Simulation summary

cubic NaF(100)/orthorhombic Si2N2O(110) interface | r²SCAN+rVV10 | work of separation: 1.27 J/m² | shortest distance across: 1.66 Å | interface dipole: -2.58 eV
tetragonal NbPd3(001)/matlockite-type PbBrF(001) interface | r²SCAN+rVV10 (remark: this method failed a lab check: work of separation) | work of separation: 0.748 J/m²
hexagonal BaAgP(10-12)/tetragonal CdSnAs2(110) interface | r²SCAN+rVV10 | work of separation: 1.15 J/m² | shortest distance across: 2.53 Å | interface dipole: -1.86 eV
spinel MgIn2S4(100)/tetragonal Cu2HgGeS4(001) interface | r²SCAN+rVV10 | work of separation: 0.484 J/m² | shortest distance across: 2.20 Å | interface dipole: 0.0153 eV
cubic GaP(110)/cubic AlP(110) interface | r²SCAN+rVV10 | work of separation: 2.21 J/m² | shortest distance across: 2.36 Å | interface dipole: 0.141 eV
Fm-3m Al(111) on P3121 GeO2(10-11) | r²SCAN+rVV10 (remark: this method failed a lab check: work of separation) | work of separation: 1.51 J/m²
trigonal Pr2O3(0001)/hexagonal WSe2(0001) interface | r²SCAN+rVV10 | work of separation: 0.358 J/m² | shortest distance across: 3.17 Å | interface dipole: 0.0154 eV
monoclinic Y2MoO6(010)/rhombohedral Al2O3(11-23) interface | r²SCAN+rVV10 | work of separation: 1.52 J/m² | shortest distance across: 1.73 Å | interface dipole: 0.182 eV
P-3m1 BaMg2Sb2(10-11) on Cmce BaSiN2(010) | r²SCAN+rVV10 | work of separation: 0.744 J/m² | shortest distance across: 2.22 Å | interface dipole: 2.35 eV
I-42m Cu2HgGeS4(110) on F-43m AlSb(110) | r²SCAN+rVV10 | work of separation: 1.13 J/m² | shortest distance across: 2.26 Å | interface dipole: 0.981 eV
fcc Pt(110)/bcc W(110) interface, lattice match 3 | r²SCAN+rVV10 | work of separation: 5.39 J/m² | shortest distance across: 2.47 Å | contact potential: 0.534 eV
trigonal BaMg2As2(0001)/tetragonal BaTiO3(210) interface | r²SCAN+rVV10 | work of separation: 1.33 J/m² | shortest distance across: 1.91 Å | interface dipole: 0.471 eV
trigonal MgCl2(0001)/tetragonal CuGaS2(101) interface | r²SCAN+rVV10 | work of separation: 0.170 J/m² | shortest distance across: 3.37 Å | interface dipole: -0.0738 eV
cubic BaSe(100)/cubic ZrO2(110) interface | r²SCAN+rVV10 | work of separation: 0.752 J/m² | shortest distance across: 2.56 Å | interface dipole: 0.205 eV
hcp Lu(0001)/orthorhombic Ag3Sn(100) interface | r²SCAN+rVV10 | work of separation: 2.67 J/m² | shortest distance across: 2.86 Å | contact potential: -0.855 eV
In(101)/zircon-structured HfSiO4(100) stack | r²SCAN+rVV10 (remark: this method failed a lab check: a work of adhesion's change between two substrates) | work of separation: 0.560 J/m² | work of adhesion (at most twice the metal's surface energy): 0.558 J/m² | contact angle: 85.5 degrees
R-3m NaInSe2(10-14) on I-42d CuInSe2(110) | r²SCAN+rVV10 | work of separation: 0.495 J/m² | shortest distance across: 2.47 Å | interface dipole: -0.941 eV
hexagonal WC(10-10)/cubic TaN(100) interface | r²SCAN+rVV10 | work of separation: 4.44 J/m² | shortest distance across: 2.00 Å | contact potential: 2.57 eV
Ag(001)/N-terminated TaN(11−21) (ε-TaN type) stack | r²SCAN+rVV10 | work of separation: 1.62 J/m² | work of adhesion (at most twice the metal's surface energy): 1.62 J/m² | contact angle: 75.4 degrees | spacing: 1.69 Å
tetragonal Nb4N5(100)/hcp Tl(10-11) interface | r²SCAN+rVV10 | work of separation: 1.14 J/m² | shortest distance across: 2.72 Å | contact potential: -0.333 eV
cubic TiPtGe(110)/tetragonal CdSiAs2(101) interface | r²SCAN+rVV10 | work of separation: 1.76 J/m² | shortest distance across: 2.41 Å | interface dipole: -0.00254 eV
Pbcn V2C(110) on Fm-3m Cu(110), fit 2 | r²SCAN+rVV10 | work of separation: 4.46 J/m² | shortest distance across: 2.40 Å | contact potential: -0.749 eV
body-centered tetragonal In(001)/cubic MgAu(100) interface | r²SCAN+rVV10 | work of separation: 1.91 J/m² | shortest distance across: 2.94 Å | contact potential: -0.948 eV
orthorhombic InVO4(010)/tetragonal Ba2ZnN2(110) interface | r²SCAN+rVV10 | work of separation: 1.09 J/m² | shortest distance across: 2.66 Å | interface dipole: 4.29 eV